DFT results

With rev-vdW-DF2//r2SCAN+rVV10, we obtain for the etch step (*Ge)SiF3 + HF(g) → *GeH + SiF4(g) (HF breaking the last Si-Ge back bond; once the site has reacted with 2 F2; Ge in place of three of the site's Si neighbours) on Si(100)-(2×1), with one F on each dimer atom (1.18 nm² cell) (remark: not checked against measurements) an E_ads of the reactant prior to reaction (more negative = stronger binding) of -0.37 eV and a net reaction energy including product desorption, relative to the separated reactants of -1.16 eV.